DFT results

At the HSE06 on r2SCAN geometries level, an In atom (bonded to 6 O; 3.96 Å from the defect) at an O vacancy with one H 4.0 Å away (charge -1; as H on metal; the missing O was bonded to 1 In, 1 Ga and 1 Zn; the metals nearest to the vacant site are Ga at 1.4 Å, In at 1.7 Å, Zn at 2.2 Å, Zn at 3.3 Å and In at 3.5 Å) in amorphous InGaZnO4 (remark: such values missed their lab check, which had only other elements; a learned potential made the glass; metals trap two of the electrons, and in HSE06 such forms are almost never as stable as charge +1) shows a ¹¹⁵In quadrupole coupling C_Q (eQV_zz/h) of -155 MHz.
At the optB86b-vdW on r2SCAN geometries level, Zn diffusion by exchange with a vacancy in niobium trialuminide (space group I4/mmm) (Al-site species + V_Al pair, chemical-potential range cut off by elemental precipitation or spontaneous vacancies, stability against other compounds not imposed) (remark: the same calculation in r2SCAN missed its lab check; diffusion in real samples may be far faster) shows an activation energy of diffusion with equilibrium vacancies, Nb-rich of 2.72 eV and an activation energy of diffusion with equilibrium vacancies, Al-rich of 3.28 eV.